Relaxed structures from a DFT study of the reaction GeH3C4H9(g) → GeH2C4H9* + H* (dissociative adsorption) at neighbouring atoms of two dimers in one row (bare Si and bare Si) on otherwise H-covered Si(001)-2×1

They can include metastable forms and reference structures, such as a clean host or a free molecule. Learned potentials proposed many of the starting structures, and made any amorphous part.

A slab (C4GeH58Si112), relaxed in r2SCAN+rVV10 with the first 64 atoms held:
175
Lattice="15.3748 0 0 0 15.3748 0 0 0 27.5" pbc="T T F"
H 1.922 0.789 6
H 5.766 0.789 6
H 9.609 0.789 6
H 13.453 0.789 6
H 1.922 3.055 6
H 5.766 3.055 6
H 9.609 3.055 6
H 13.453 3.055 6
H 1.922 4.633 6
H 5.766 4.633 6
H 9.609 4.633 6
H 13.453 4.633 6
H 1.922 6.899 6
H 5.766 6.899 6
H 9.609 6.899 6
H 13.453 6.899 6
H 1.922 8.476 6
H 5.766 8.476 6
H 9.609 8.476 6
H 13.453 8.476 6
H 1.922 10.742 6
H 5.766 10.742 6
H 9.609 10.742 6
H 13.453 10.742 6
H 1.922 12.32 6
H 5.766 12.32 6
H 9.609 12.32 6
H 13.453 12.32 6
H 1.922 14.586 6
H 5.766 14.586 6
H 9.609 14.586 6
H 13.453 14.586 6
Si 1.922 1.922 6.968
Si 5.766 1.922 6.968
Si 9.609 1.922 6.968
Si 13.453 1.922 6.968
Si 1.922 5.766 6.968
Si 5.766 5.766 6.968
Si 9.609 5.766 6.968
Si 13.453 5.766 6.968
Si 1.922 9.609 6.968
Si 5.766 9.609 6.968
Si 9.609 9.609 6.968
Si 13.453 9.609 6.968
Si 1.922 13.453 6.968
Si 5.766 13.453 6.968
Si 9.609 13.453 6.968
Si 13.453 13.453 6.968
Si 0 1.922 8.327
Si 3.844 1.922 8.327
Si 7.687 1.922 8.327
Si 11.531 1.922 8.327
Si 0 5.766 8.327
Si 3.844 5.766 8.327
Si 7.687 5.766 8.327
Si 11.531 5.766 8.327
Si 0 9.609 8.327
Si 3.844 9.609 8.327
Si 7.687 9.609 8.327
Si 11.531 9.609 8.327
Si 0 13.453 8.327
Si 3.844 13.453 8.327
Si 7.687 13.453 8.327
Si 11.531 13.453 8.327
Si 3.873 0.001 9.68
Si 7.652 0 9.681
Si 11.568 0.002 9.678
Si 15.343 0.001 9.682
Si 3.881 3.844 9.688
Si 7.656 3.843 9.686
Si 11.564 3.842 9.684
Si 15.341 3.844 9.686
Si 3.875 7.686 9.684
Si 7.651 7.689 9.688
Si 11.553 7.69 9.69
Si 15.338 7.687 9.685
Si 3.879 11.528 9.685
Si 7.658 11.531 9.684
Si 11.569 11.53 9.679
Si 15.343 11.53 9.684
Si 9.612 0.018 10.946
Si 1.922 0.002 10.958
Si 1.923 3.846 10.958
Si 9.612 3.854 10.958
Si 1.92 7.683 10.957
Si 9.599 7.688 10.973
Si 1.923 11.527 10.959
Si 9.616 11.523 10.952
Si 5.76 0.007 11.118
Si 13.454 0.007 11.121
Si 13.45 3.85 11.128
Si 5.771 3.852 11.134
Si 5.758 7.677 11.128
Si 13.447 7.679 11.124
Si 5.77 11.515 11.127
Si 13.453 11.523 11.125
Si 9.634 13.459 12.241
Si 1.922 1.923 12.275
Si 9.608 1.93 12.273
Si 1.922 5.765 12.279
Si 9.592 5.766 12.285
Si 1.92 9.604 12.275
Si 9.603 9.62 12.299
Si 1.921 13.452 12.27
Si 5.767 1.922 12.527
Si 13.45 1.926 12.527
Si 5.793 5.768 12.548
Si 13.433 5.767 12.54
Si 5.772 9.596 12.535
Si 13.442 9.597 12.526
Si 5.745 13.451 12.502
Si 13.461 13.456 12.51
Si 7.79 13.49 13.704
Si 0.107 1.924 13.767
Si 3.736 1.925 13.767
Si 7.796 1.933 13.769
Si 11.419 1.936 13.768
Si 0.101 5.765 13.765
Si 3.744 5.766 13.765
Si 7.816 5.846 13.803
Si 11.398 5.789 13.78
Si 7.783 9.428 13.806
Si 0.099 9.597 13.761
Si 3.735 9.598 13.77
Si 11.422 9.552 13.783
Si 0.107 13.457 13.761
Si 3.73 13.453 13.771
Si 11.436 13.466 13.752
Si 8.481 11.482 14.681
Si 10.866 11.518 14.945
Si 0.715 0.001 14.985
Si 3.124 0.003 14.986
Si 8.418 0 14.974
Si 10.824 0.004 14.979
Si 0.717 3.846 14.986
Si 3.126 3.848 14.986
Si 8.386 3.873 14.976
Si 10.796 3.856 14.985
Si 0.713 7.682 14.99
Si 3.123 7.679 14.992
Si 10.698 7.674 15.022
Si 0.693 11.525 14.97
Si 3.095 11.524 14.97
Si 8.272 7.644 15.3
H 5.879 12.651 16.199
H 0.183 3.841 16.381
H 3.659 3.842 16.382
H 7.865 3.838 16.377
H 11.334 3.839 16.379
H 0.176 7.688 16.383
H 3.659 7.689 16.388
H 11.378 7.687 16.355
H 0.173 11.531 16.37
H 3.581 11.535 16.383
H 8.121 11.599 16.363
H 11.22 11.554 16.395
H 7.868 15.321 16.364
H 0.182 15.369 16.38
H 3.661 15.368 16.381
H 11.35 15.362 16.377
H 6.271 9.449 16.861
Ge 6.731 11.871 17.19
C 6.09 10.117 17.711
H 5.006 10.204 17.829
H 8.561 8.889 18.005
H 7.249 12.767 18.311
H 6.445 7.491 18.437
H 8.707 10.502 18.724
C 8.268 9.508 18.858
C 6.748 9.559 18.977
H 5.097 8.187 19.348
C 6.184 8.167 19.256
H 8.712 9.077 19.757
H 6.485 10.216 19.817
H 6.598 7.757 20.179

A slab (C4GeH58Si112), relaxed in r2SCAN+rVV10 with the first 64 atoms held:
175
Lattice="15.3748 0 0 0 15.3748 0 0 0 27.5" pbc="T T F"
H 1.922 0.789 6
H 5.766 0.789 6
H 9.609 0.789 6
H 13.453 0.789 6
H 1.922 3.055 6
H 5.766 3.055 6
H 9.609 3.055 6
H 13.453 3.055 6
H 1.922 4.633 6
H 5.766 4.633 6
H 9.609 4.633 6
H 13.453 4.633 6
H 1.922 6.899 6
H 5.766 6.899 6
H 9.609 6.899 6
H 13.453 6.899 6
H 1.922 8.476 6
H 5.766 8.476 6
H 9.609 8.476 6
H 13.453 8.476 6
H 1.922 10.742 6
H 5.766 10.742 6
H 9.609 10.742 6
H 13.453 10.742 6
H 1.922 12.32 6
H 5.766 12.32 6
H 9.609 12.32 6
H 13.453 12.32 6
H 1.922 14.586 6
H 5.766 14.586 6
H 9.609 14.586 6
H 13.453 14.586 6
Si 1.922 1.922 6.968
Si 5.766 1.922 6.968
Si 9.609 1.922 6.968
Si 13.453 1.922 6.968
Si 1.922 5.766 6.968
Si 5.766 5.766 6.968
Si 9.609 5.766 6.968
Si 13.453 5.766 6.968
Si 1.922 9.609 6.968
Si 5.766 9.609 6.968
Si 9.609 9.609 6.968
Si 13.453 9.609 6.968
Si 1.922 13.453 6.968
Si 5.766 13.453 6.968
Si 9.609 13.453 6.968
Si 13.453 13.453 6.968
Si 0 1.922 8.327
Si 3.844 1.922 8.327
Si 7.687 1.922 8.327
Si 11.531 1.922 8.327
Si 0 5.766 8.327
Si 3.844 5.766 8.327
Si 7.687 5.766 8.327
Si 11.531 5.766 8.327
Si 0 9.609 8.327
Si 3.844 9.609 8.327
Si 7.687 9.609 8.327
Si 11.531 9.609 8.327
Si 0 13.453 8.327
Si 3.844 13.453 8.327
Si 7.687 13.453 8.327
Si 11.531 13.453 8.327
Si 3.882 -0.001 9.689
Si 7.657 0.001 9.687
Si 11.562 0 9.686
Si 15.339 0 9.686
Si 3.871 3.842 9.68
Si 7.652 3.844 9.681
Si 11.564 3.845 9.684
Si 15.339 3.843 9.682
Si 3.878 7.688 9.683
Si 7.658 7.687 9.682
Si 11.571 7.686 9.68
Si 15.342 7.688 9.684
Si 3.874 11.533 9.681
Si 7.654 11.531 9.685
Si 11.561 11.53 9.686
Si 15.339 11.531 9.686
Si 1.918 3.84 10.957
Si 9.605 3.833 10.956
Si 1.923 7.691 10.958
Si 9.617 7.695 10.951
Si 1.921 11.533 10.957
Si 9.607 11.54 10.961
Si 1.922 15.373 10.957
Si 9.61 15.364 10.963
Si 5.76 3.833 11.115
Si 13.452 3.84 11.127
Si 5.77 7.699 11.122
Si 13.454 7.694 11.129
Si 5.759 11.545 11.12
Si 13.451 11.536 11.129
Si 5.773 15.364 11.135
Si 13.449 15.367 11.13
Si 1.921 1.919 12.274
Si 9.607 1.915 12.276
Si 1.916 5.765 12.267
Si 9.621 5.769 12.26
Si 1.925 9.613 12.277
Si 9.619 9.61 12.273
Si 9.588 13.45 12.293
Si 1.921 13.453 12.276
Si 5.767 1.919 12.527
Si 13.449 1.918 12.53
Si 5.744 5.762 12.499
Si 13.46 5.767 12.522
Si 5.772 9.625 12.516
Si 13.449 9.616 12.535
Si 5.798 13.447 12.549
Si 13.432 13.449 12.543
Si 7.77 5.722 13.734
Si 0.107 1.918 13.768
Si 3.735 1.918 13.767
Si 7.795 1.903 13.771
Si 11.418 1.908 13.772
Si 0.111 5.766 13.77
Si 3.729 5.76 13.757
Si 11.429 5.757 13.763
Si 0.111 9.615 13.77
Si 3.746 9.62 13.764
Si 11.42 9.664 13.779
Si 7.794 9.792 13.754
Si 7.815 13.356 13.82
Si 11.397 13.427 13.784
Si 0.103 13.451 13.766
Si 3.745 13.453 13.757
Si 8.452 7.754 14.67
Si 10.838 7.706 14.945
Si 0.718 3.841 14.986
Si 3.126 3.841 14.983
Si 8.414 3.831 14.987
Si 10.82 3.839 14.986
Si 0.726 7.691 14.985
Si 3.135 7.689 14.968
Si 0.722 11.535 14.991
Si 3.131 11.54 14.984
Si 10.695 11.537 15.022
Si 8.385 15.338 14.981
Si 0.719 15.371 14.986
Si 3.127 15.368 14.984
Si 10.796 15.361 14.988
Si 8.266 11.53 15.298
H 7.715 7.852 16.214
H 0.187 -0.001 16.382
H 7.867 0.007 16.383
H 11.333 0.004 16.382
H 0.186 3.845 16.382
H 3.664 3.857 16.378
H 7.866 3.868 16.377
H 11.345 3.856 16.384
H 0.204 7.686 16.385
H 3.684 7.665 16.36
H 11.209 7.681 16.393
H 0.189 11.531 16.387
H 3.679 11.544 16.375
H 11.378 11.524 16.355
H 3.662 15.372 16.379
H 5.469 9.623 17.188
Ge 8.052 7.998 17.808
H 9.054 9.133 17.884
H 8.692 6.649 18.11
H 5.71 7.36 18.301
C 5.554 9.534 18.28
H 7.28 10.874 18.341
H 3.59 8.609 18.496
C 6.294 8.233 18.606
H 3.582 10.372 18.615
H 5.736 11.667 18.592
C 6.299 10.756 18.805
C 4.146 9.472 18.868
H 6.45 8.148 19.689
H 6.427 10.686 19.89
H 4.192 9.401 19.959

A slab (C4GeH58Si112), relaxed in r2SCAN+rVV10 with the first 64 atoms held:
175
Lattice="15.3748 0 0 0 15.3748 0 0 0 27.5" pbc="T T F"
H 1.922 0.789 6
H 5.766 0.789 6
H 9.609 0.789 6
H 13.453 0.789 6
H 1.922 3.055 6
H 5.766 3.055 6
H 9.609 3.055 6
H 13.453 3.055 6
H 1.922 4.633 6
H 5.766 4.633 6
H 9.609 4.633 6
H 13.453 4.633 6
H 1.922 6.899 6
H 5.766 6.899 6
H 9.609 6.899 6
H 13.453 6.899 6
H 1.922 8.476 6
H 5.766 8.476 6
H 9.609 8.476 6
H 13.453 8.476 6
H 1.922 10.742 6
H 5.766 10.742 6
H 9.609 10.742 6
H 13.453 10.742 6
H 1.922 12.32 6
H 5.766 12.32 6
H 9.609 12.32 6
H 13.453 12.32 6
H 1.922 14.586 6
H 5.766 14.586 6
H 9.609 14.586 6
H 13.453 14.586 6
Si 1.922 1.922 6.968
Si 5.766 1.922 6.968
Si 9.609 1.922 6.968
Si 13.453 1.922 6.968
Si 1.922 5.766 6.968
Si 5.766 5.766 6.968
Si 9.609 5.766 6.968
Si 13.453 5.766 6.968
Si 1.922 9.609 6.968
Si 5.766 9.609 6.968
Si 9.609 9.609 6.968
Si 13.453 9.609 6.968
Si 1.922 13.453 6.968
Si 5.766 13.453 6.968
Si 9.609 13.453 6.968
Si 13.453 13.453 6.968
Si 0 1.922 8.327
Si 3.844 1.922 8.327
Si 7.687 1.922 8.327
Si 11.531 1.922 8.327
Si 0 5.766 8.327
Si 3.844 5.766 8.327
Si 7.687 5.766 8.327
Si 11.531 5.766 8.327
Si 0 9.609 8.327
Si 3.844 9.609 8.327
Si 7.687 9.609 8.327
Si 11.531 9.609 8.327
Si 0 13.453 8.327
Si 3.844 13.453 8.327
Si 7.687 13.453 8.327
Si 11.531 13.453 8.327
Si 3.872 0 9.681
Si 7.651 -0.001 9.682
Si 15.341 0.001 9.681
Si 3.882 3.845 9.688
Si 7.656 3.844 9.687
Si 11.562 3.844 9.685
Si 15.34 3.844 9.686
Si 3.876 7.685 9.682
Si 7.652 7.688 9.686
Si 11.559 7.688 9.686
Si 15.341 7.686 9.684
Si 3.879 11.53 9.684
Si 7.657 11.531 9.684
Si 11.569 11.533 9.68
Si 15.343 11.531 9.684
Si 11.562 15.373 9.683
Si 1.919 0.003 10.957
Si 9.603 0.008 10.958
Si 1.922 3.847 10.957
Si 9.61 3.857 10.961
Si 1.922 7.685 10.957
Si 9.605 7.679 10.963
Si 1.923 11.528 10.958
Si 9.616 11.523 10.953
Si 5.76 0.007 11.12
Si 13.453 0.007 11.121
Si 5.771 3.857 11.135
Si 13.449 3.851 11.129
Si 5.759 7.676 11.125
Si 13.452 7.678 11.122
Si 5.77 11.518 11.126
Si 13.454 11.525 11.125
Si 1.92 1.925 12.273
Si 9.609 1.93 12.271
Si 1.923 5.766 12.278
Si 9.587 5.769 12.294
Si 1.925 9.606 12.275
Si 9.616 9.609 12.277
Si 9.617 13.447 12.266
Si 1.918 13.454 12.269
Si 5.764 1.926 12.523
Si 13.449 1.926 12.528
Si 13.433 5.768 12.54
Si 5.772 9.595 12.526
Si 13.452 9.597 12.521
Si 5.743 13.451 12.508
Si 13.461 13.457 12.512
Si 5.797 5.772 12.554
Si 0.107 1.926 13.766
Si 3.734 1.927 13.766
Si 7.794 1.946 13.759
Si 11.418 1.937 13.77
Si 0.102 5.767 13.764
Si 3.744 5.769 13.764
Si 11.399 5.792 13.782
Si 7.816 5.864 13.825
Si 7.794 9.428 13.77
Si 11.43 9.547 13.766
Si 0.106 9.6 13.761
Si 3.74 9.6 13.77
Si 0.107 13.456 13.764
Si 3.726 13.455 13.768
Si 7.767 13.484 13.751
Si 11.435 13.466 13.757
Si 8.489 11.456 14.674
Si 10.872 11.509 14.927
Si 0.714 0.003 14.984
Si 3.123 0.005 14.984
Si 8.41 0.02 14.973
Si 10.817 0.006 14.984
Si 0.717 3.848 14.985
Si 3.126 3.85 14.985
Si 8.386 3.878 14.979
Si 10.797 3.858 14.986
Si 0.716 7.684 14.988
Si 3.125 7.682 14.991
Si 10.704 7.682 15.021
Si 0.704 11.527 14.974
Si 3.11 11.527 14.974
Si 8.276 7.686 15.309
H 11.394 7.698 16.349
H 3.658 -0.001 16.379
H 7.848 0.006 16.357
H 0.183 3.843 16.38
H 3.659 3.842 16.38
H 7.868 3.825 16.381
H 11.334 3.838 16.38
H 0.177 7.69 16.381
H 3.658 7.689 16.386
H 8.121 11.308 16.352
H 0.179 11.53 16.373
H 3.614 11.542 16.381
H 11.237 11.53 16.375
H 0.181 15.372 16.38
H 11.338 15.364 16.386
H 5.786 11.065 17.118
H 9.312 13.491 17.391
Ge 7.185 11.253 17.683
H 6.918 13.717 17.997
H 7.685 10.031 18.431
C 9.023 13.406 18.449
C 7.551 12.981 18.499
H 8.549 0.149 18.623
H 9.91 11.413 18.612
H 10.223 15.122 19.014
C 9.94 12.384 19.111
H 10.976 12.726 19.092
C 9.19 14.778 19.095
H 7.212 12.916 19.54
H 9.656 12.233 20.157
H 8.932 14.733 20.157
